Calculated properties

- gaseous SiF3(iPr-amd)⁻, doublet, anion of: (N,N'-diisopropylacetamidinato)trifluorosilane: ωB97X-D3(BJ) (remark: the ion is at best metastable) smallest F–Si–N valence angle 94 deg, largest F–Si–N bond angle 166 deg, N–Si–N angle 72 deg